DFT results

Calculations on GaAl2P3 (C222) with B3PW91 yield a calculated minimum direct energy gap of 2.748 eV.
Calculations on GaAlN2 (R-3m) (at 4 GPa) with HSE06 yield a calculated minimum direct energy gap of 4.476 eV.
Calculations on Al6As5Sb (C222) (at 1 GPa) with HSE06 yield a calculated minimum direct energy gap of 1.833 eV.
Calculations on Cd3ZnSe4 (#115) with LAK yield a calculated minimum direct energy gap of 1.514 eV.
With HSE06, we obtain for Al2Ga2SbAs3 (Pmm2) (-0.75% biaxial strain in the (001) plane) a calculated minimum direct energy gap of 1.363 eV, a strain energy per atom of 0.984 meV/atom and an average in-plane stress (tensile positive) of -0.866 GPa.
With DD-PBE0, we obtain for Pb2CdSnSe4 (R3m) (-0.8% uniaxial strain along [0001]) a calculated minimum direct energy gap of 0.448 eV.
Calculations on K3RbAg2Sb2 (#6) with r2SCAN yield a calculated minimum direct energy gap of 1.581 eV.
Calculations on Al3AsSb2 (I-4m2) with HSE06 yield a calculated minimum direct energy gap of 1.617 eV.
With PBEsol, we obtain for MgGa2As2O7 (#155) a calculated minimum direct energy gap of 3.862 eV.
Calculations on NaAgCdSiO4 (#82) with r2SCAN yield a calculated minimum direct energy gap of 1.691 eV.
With TM, we obtain for In2AlGaSe6 (P1) (at 8 GPa) a calculated minimum direct energy gap of 1.369 eV.
Calculations on Ag2CdGeTe4 (I-42m) with HSE12 yield a calculated minimum direct energy gap of 0.859 eV.